Within B3LYP-D4/C-PCM, the third transition state in the aqueous cleavage of the Si-O bond of Si(NHSiH3)(OSiH3)(OH)-OSiH3 (a cluster model of silicon oxynitride) by acid hydrolysis with H3O⁺ (3 further explicit waters, etchant at 1 mol/L, associative path; at this point: H transfer) is found to have a distance between the central Si and the leaving O of 1.834 angstrom and an imaginary frequency (absolute value) of 582 cm-1.
Ni on Hf's site in monoclinic HfO2 [P21/c] (charge 0, spin 1, about C1 symmetry, nucleus: Ni with 6 O at 1.86 to 2.18 Å, part of the defect and with the most spin) was studied in PBEsol on HSE06 geometries (remark: transition-metal guests' couplings missed their lab check; the ground state is unsure; not a gapped ground state in this method; much of the isotropic part may be the PAW potential's error; the orbital term is left out, and may be large), where its isotropic component of the nickel-61 hyperfine tensor equals 27.7 MHz.
the gas-phase dissociation CuCp(NMe3) → CuCp + NMe3 was studied in ωB97M-V//ωB97X-D3(BJ) (remark: not checked against measurements), where its 0 K bond dissociation energy equals 1.51 eV.
SiCl$_3$OC(CH$_3$)(CHC(CH$_3$)(O)) surface species on Ni/Si-terminated NiSi(111) was studied in rev-vdW-DF2 (remark: a lower, chelated state may have been missed), where its vibrational zero-point energy change accompanying adsorption equals 0 eV, its q$_{Bader}$(ads) equals -1.39 e, its adsorption-induced work function shift Δφ for a surface area of 1.54 nm² per adsorbate equals -0.27 eV and its harmonic ν$_{max}$ of the adsorbate equals 3075 cm-1.
the GeH(SiH$_3$)$_2$-H + H$_2$O$_2$ reaction (aqueous Ge-H oxidation, cluster model of SiGe) (3 additional explicit water molecules, 1 M etchant, single-step oxidation) was studied in ωB97M-V/C-PCM//B3LYP-D4 (remark: this method missed its lab check; B3LYP-D4 and ωB97M-V disagree, so the saddle may be misplaced; probably too high, as this functional overestimates saddles with a long O-O bond; ωB97M-V's barriers for Ge and SiGe are far above those from measured etch rates), where its activation free energy at 25 °C (largest rise from the reactants or any earlier minimum) equals 169.5 kJ mol⁻¹ and its log10(k$_{Eyring}$/s⁻¹) per bond at 25 °C with 1 mol/L etchant equals -16.9.
Al$_2$O$_3$/Ge(001) interface with a nearby oxygen vacancy (0.4 Å into the amorphous Al2O3 from interface 1, the upper (001) face of Ge against Al2O3, total charge +1, reaction: H in the O vacancy → the vacancy + H on a nearby anion) was studied in r²SCAN + transition-state theory with a kT/h prefactor (remark: one path at one site in one model; an end point may not be fully relaxed; may include a change elsewhere in the stack; the products have a lower arrangement; not checked against measurements), where its log10 of the backward rate constant in s⁻¹, including ZPE correction, at 125 °C equals -3.1 and its log10 of the backward rate constant in s⁻¹, including ZPE correction, at 400 °C equals 3.7.
Within scalar-relativistic CCSD(T), an isolated neutral Si–Ba atom pair (lowest state found, impact parameter b = 0, vs. E$_{cm}$) (remark: not checked against measurements) is found to have a distance of closest approach r$_0$ at E = 1 eV of 2.122 angstrom, a distance of closest approach r$_0$ at E = 3 eV of 1.958 angstrom, a distance of closest approach r$_0$ at E = 10 eV of 1.706 angstrom, a distance of closest approach r$_0$ at E = 30 eV of 1.441 angstrom, a distance of closest approach r$_0$ at E = 100 eV of 1.124 angstrom and a distance of closest approach r$_0$ at E = 300 eV of 0.820 angstrom.
Within r²SCAN+rVV10, the reaction APTES → C9H22NO3Si* + H* (by C-H scission, with the H going to the surface's N; APTES = (3-aminopropyl)triethoxysilane) on bare TiN(100) surface (slab cell with a surface area of 1.16 nm²) (remark: this method missed its lab check on barriers; crowded by its periodic images) is found to have a transition-state energy relative to the adsorbed state of 1.30 eV and a ΔE$_{TS}$ (vs. separated reactants) of -1.69 eV.
One impact of a neutral 15 eV He atom on bare (100) face of W (normally incident, aimed 1.65 Å from one top-layer W atom and 1.80 Å from another, substrate temperature 0 K, depths relative to the highest substrate atom, negative above it) was studied in r²SCAN molecular dynamics (remark: one trajectory, not a mean), where its potential energy gain after 0.5 fs equals 0.07 eV, its potential energy gain after 2.9 fs equals 0.26 eV, its potential energy gain after 5.4 fs equals 0.72 eV, its potential energy gain after 7.9 fs equals 1.76 eV, its potential energy gain after 10.5 fs equals 3.93 eV and its potential energy gain after 13.5 fs equals 7.52 eV.
A defect pair of fluorine at the oxygen position and carbon at the silicon position (FO–CSi) in α-quartz silica [P3$_2$21, #154] (charge +1, atom: O with 1 C at 1.28 Å and 1 Si at 1.71 Å, 1.3 Å from the defect) was studied in PBEsol ΔSCF on r²SCAN geometries (remark: such values missed their lab check), where its change in oxygen 1s binding energy from its perfect-crystal value equals 2.78 eV.
rock salt GaN with Sc on 8.33% of the cation sites (stress-free, one quasi-random Ga44Sc4N48 cell) was studied in LDA (remark: the same calculation in r2SCAN+rVV10 missed its lab check), where its ΔE vs. wurtzite (B4) equals 717.2 meV per formula unit.
An O atom (bonded to 2 Si at 1.64 to 1.65 Å with an angle of 142°; 0.4 Å into the Si0.5Ge0.5 from the interface) in a stack of SiO$_2$/Si$_{0.5}$Ge$_{0.5}$(001) strained to Si was studied in PBEsol ΔSCF on HSE06 geometries (remark: atoms' shifts narrowly missed their lab check; one small model of the interface; the alloy is an ordered stand-in; includes this model's interface dipole), where its O 1s chemical shift from the average binding energy in the bulk-like region of the amorphous SiO$_2$ equals -1.35 eV, its initial-state shift ΔE$_B$ of the O 1s level relative to its mean in the interior of the amorphous SiO$_2$ equals 0.07 eV and its final-state (relaxation) component of the O 1s chemical shift referenced to the mean peak position inside the amorphous SiO$_2$ equals -1.42 eV.
An O atom (bonded to 1 Ga and 2 Zn; to 1 Ga and 3 Zn without the defect; 3.10 Å from the defect) at interstitial H (charge +1; as a hydroxyl; nearest metals Zn at 2.5 Å, Zn at 2.5 Å, In at 2.7 Å, Ga at 2.9 Å and Zn at 3.0 Å) in amorphous phase of In-Ga-Zn-O with 1:3:6 cation stoichiometry was studied in r2SCAN (remark: such values missed their lab check; a learned potential made the glass; the structure isn't a minimum in HSE06), where its nuclear quadrupole coupling constant C_Q of ¹⁷O equals 3.74 MHz and its η$_Q$ equals 0.17.
Within HSE06//r²SCAN+rVV10, the reaction O(surface) + Cl2(g) → 2 Cl(surface) + 1/2 O2(g) on anatase TiO$_2$(101) after O-to-Cl exchange of 7.8 O atoms/nm² (2 Cl per O removed), starting from the clean surface (A = 1.16 nm² per surface cell) (remark: not checked against measurements; a rebuilt layer, which a real surface needn't reach) is found to have an integral reaction energy at this coverage, averaged from zero coverage of 0.37 eV.
Within PBEsol ΔSCF on r²SCAN geometries, a defect pair of nitrogen at the oxygen position and chlorine at the oxygen position (NO–ClO) in alpha-alumina (charge 0, atom: Al with 4 O at 1.78 to 2.10 Å, 1 N at 1.90 Å and 1 Cl at 2.28 Å, 1.9 Å from the defect) (remark: such values missed their lab check, which had only other elements) is found to have a change in aluminum 2p binding energy from its perfect-crystal value of -0.46 eV.
The reaction Cl* + H* → HCl(g) (recombinative desorption) at the two atoms of one dimer (Si-Cl and Si-H) on hydrogen-covered Si$_{0.25}$Ge$_{0.75}$ (001) surface with 2×1 periodicity, apart from the reaction site, with in-plane lattice constrained to silicon (ε = −3.0%) (lateral cell area of 2.36 nm²) was studied in r²SCAN+rVV10 (remark: one random arrangement of the alloy), where its ZPE correction to the reaction energy, with separated products as the final state equals -0.08 eV.
Within ωB97M-V/C-PCM//B3LYP-D4, the aqueous cleavage of the Si-C bond of SiF3-CH3 (a cluster model of a low-k organosilicate) by OH⁻ (2 further explicit waters, etchant at 1 mol/L, associative path) (remark: this method missed its lab check) is found to have an activation free energy at 25 °C (largest rise from the reactants or any earlier minimum) of 142.3 kJ mol⁻¹ and a log10(k$_{Eyring}$/s⁻¹) per bond at 25 °C with 1 mol/L etchant of -12.1.
Pd on Al's site paired with one Al vacancy in Pd2Al3 [P-3m1] was studied in PBEsol (remark: the same calculation in r2SCAN missed its lab check on diffusion in compounds; its lowest form is 2 × Al vacancy plus Pd interstitial; a lower path may exist), where its c-direction migration barrier E$_m$ (reference: lowest metastable intermediate on the path) equals 1.00 eV and its transition-state energy for migration along the c axis, referenced to the unreconstructed defect equals 0.91 eV.
A Zn atom (bonded to 4 O; 3.13 Å from the defect) at interstitial H (charge -1; as H on metal; nearest metals In at 1.9 Å, In at 2.0 Å, Zn at 3.1 Å, Zn at 3.2 Å and In at 3.3 Å) in amorphous In-Ga-Zn oxide (In:Ga:Zn = 2:1:2) was studied in HSE06 on r²SCAN geometries (remark: such values missed their lab check; a learned potential made the glass; the structure isn't a minimum in HSE06; usually not the lowest form at this charge), where its QCC C_Q for Zn-67 equals -21.5 MHz.
Within PBEsol, perovskite SrTiO3 with 1 La for Sr and 1 Al for Ti in 4 formula units (lowest arrangement found, (110) film clamped to the lattice of SrRuO3, space group P1) (remark: not checked against measurements; for one orientation of the dopants) is found to have a frequency of the lowest optical mode at Γ in the 20-atom cell without LO-TO splitting of 53 cm-1 and an ω$_{max}$(Γ) (optical modes, 20-atom cell, no LO-TO splitting) of 796 cm-1.
Within HSE06 on r²SCAN+rVV10 geometries, Lu-doped layered hexagonal AlN (41.7% of cation sites, layers held flat) (cell and ions relaxed to zero stress, single Al$_{28}$Lu$_{20}$N$_{48}$ SQS cell) (remark: not checked against measurements) is found to have a ΔE vs. wurtzite (B4) of 129.6 meV per formula unit.
Within rev-vdW-DF2//r²SCAN+rVV10, the reaction Mg* + 2 HCl(g) + 2 PMe3(g) → Mg vacancy holding 2 H + MgCl2(PMe3)2(g) at a top Mg atom (originally bonded to 5 O) on bare MgO(100) surface (A = 1.41 nm² per surface cell) (remark: not checked against measurements) is found to have an energy change of the overall reaction per etched atom of -0.89 eV.
Within r²SCAN+rVV10//rev-vdW-DF2, the reaction RhH(CO)4(g) → Rh(s) + 7/4 C(s) + 2 CO2(g) + 1/4 CH4(g) (remark: this method missed its lab check, putting depositions too far uphill) is found to have a reaction energy without zero-point or thermal corrections of -3.15 eV, a free energy of reaction, ΔG$_r$, at 200 °C and a partial pressure of 1 bar for each gas of -3.34 eV, a free energy of reaction, ΔG$_r$, at 300 °C and a partial pressure of 1 bar for each gas of -3.40 eV and a free energy of reaction, ΔG$_r$, at 400 °C and a partial pressure of 1 bar for each gas of -3.46 eV.
Within r²SCAN on HSE06 geometries, a defect pair of interstitial oxygen and aluminum at the gallium position (O$_\text{i}$–Al$_\text{Ga}$) in beta-gallium oxide [C2/m, #12] (charge +1, spin 1/2, on the Ga site with 6 O at a mean 2.00 Å, about C1 symmetry, nucleus: O with 3 Ga at 1.84 to 1.94 Å, 2.61 Å from the atom with the most spin) is found to have a nuclear quadrupole coupling constant of ¹⁷O of 5.33 MHz and a N↑ − N↓ in the atom's Voronoi cell of 0.032 electrons.
Within DD-r²SCAN, a defect pair of a substitutional carbon atom and a substitutional arsenic atom (CSi–AsSi) in diamond cubic silicon [Fd$\bar{3}$m, #227] (total spin moment of 0 μB in the +1 charge state and 1 μB in the 0 charge state) (remark: the pair isn't bound at some charges; from an extrapolated curve; such values missed their lab check) is found to have a ΔE$_{rel}$ at q = 0, initial geometry q = +1 of 0.54 eV and a S$_{HR}$ in charge state 0, from the geometry of charge state +1 of 26.
Within rev-vdW-DF2, the sublimation 1/2 Cd2(S2CNEt2)4(s) → CdC10H20N2S4(g) (crystalline molecular solid, P21/c symmetry, primitive-cell Z = 2) (remark: this method missed its lab check on differences between like compounds; probably too high, as the crystal has no thermal expansion or disorder) is found to have a Δ$_{sub}$S at 298 K and 1 bar of 258 J/(mol K).
Within r²SCAN + T-matrix and Boltzmann transport, Sb on Ge's site in zinc-blende GeSi [F-43m] (ordered model, charge +1, no free-carrier scattering, 1e20 defects/cm³) (remark: this method missed its lab check on dopants that give free carriers; the real, disordered material conducts heat much less well) is found to have an average rate of phonon scattering by defects at 0.5 THz of 0.0049 ns⁻¹, an average rate of phonon scattering by defects at 1 THz of 0.095 ns⁻¹, an average rate of phonon scattering by defects at 1.5 THz of 0.70 ns⁻¹, an average rate of phonon scattering by defects at 2 THz of 4.8 ns⁻¹, an average rate of phonon scattering by defects at 3 THz of 47 ns⁻¹ and an average rate of phonon scattering by defects at 4 THz of 24 ns⁻¹.
The reaction Si-OH + HCl → Si-Cl + H2O of one molecule with one Si-OH bond in amorphous SiO2 with one OH group to six Si (modelled as Si36O75H6) (at one 1.62 Å bond picked for a low transition state, with the attacked Si bonded to 4 O, and the leaving O to 1 H and 1 Si at an angle of 118° to the bond) was studied in rev-vdW-DF2 on r²SCAN+rVV10 geometries (remark: the same calculation in r2SCAN+rVV10 missed its lab check on reaction energies; the glass is a bond-switching model), where its reaction energy ΔE (from the isolated molecule and bare glass, byproduct released as gas, negative if favorable) equals 0.10 eV.
Within r²SCAN-D4/SMD//B3LYP-D4, the aqueous cleavage of the Si-N bond of Si(NH2)2(OH)-NHSiH3 (a cluster model of silicon nitride) by water (helped by NH3) (3 further explicit waters, etchant at 1 mol/L, associative path) (remark: this method missed its lab check; in ωB97M-V/SMD it lies below a neighboring minimum, so is no barrier from that side) is found to have a Gibbs free energy of the second transition state (H transfer) relative to the separated reactants at 25 °C of 34.1 kJ mol⁻¹ and a ΔG(isolated reactants → H-transfer TS4) at 25 °C of 15.3 kJ mol⁻¹.
Within r²SCAN with a full core hole, an O atom (neighbours Ga at 1.90 Å (which has 5 O), Zn at 2.16 Å (4 O), In at 2.16 Å (5 O), Zn at 2.17 Å (5 O); 2.49 Å from the defect) at an O vacancy (charge +2; the missing O was bonded to 3 In and 1 Ga; nearest metals In at 2.3 Å, In at 2.3 Å, Ga at 2.5 Å, In at 2.6 Å and In at 3.4 Å) in amorphous phase of In-Ga-Zn-O with 5:1:3 cation stoichiometry (broadening of 1 eV, energy axis shifted so the ZnO peak matches experiment) (remark: such values missed their lab check; a learned potential made the glass) is found to have an O K-edge absorption threshold (taken at a cross-section of 0.25 Mb) of 531.62 eV, a centre of gravity of the oxygen K-edge X-ray absorption spectrum over 528–548 eV of 538.46 eV, an O K-edge NEXAFS peak position (1st of 3) of 534.2 eV, an energy of the 2nd of 3 peaks in the O K-edge XANES of 537.4 eV and a photon energy at the 3rd of 3 O K-edge absorption maxima of 541.5 eV.
Within PBEsol, polar o-ZrO$_2$ with 6.25% of the cations replaced by Ti (film orientation (111), biaxial strain +1%, alloy model: one Zr$_{30}$Ti$_2$O$_{64}$ SQS, domain state: single, tensor axes: 1 = long axis, 3 = P direction from the fluorite reference) (remark: not checked against measurements) is found to have an elastic stiffness coefficient c44 (Voigt notation) of 75 GPa, an elastic stiffness coefficient c55 (Voigt notation) of 62 GPa and an elastic stiffness coefficient c66 (Voigt notation) of 105 GPa.
One impact of a neutral 14.3 eV Xe atom on bare (111) face of Pt (configuration of maximum force on the projectile, approach at 45° from perpendicular, extrapolated incoming path passing two first-layer Pt atoms at 1.61 and 0.84 Å, target temperature 0 K) was studied in r2SCAN (remark: not checked against measurements; one trajectory, not a mean), where its potential energy referenced to the undisturbed surface and a distant projectile equals 3.88 eV.